Computed values

DFT-LDA predicts that Mo2Ir3Pt3 (Pm) (remark: doubtful: it includes the strain energy of another functional's geometry) has an energy of mixing from MoIr3 and MoPt3 in the P63/mmc structure of 68.71 meV/atom.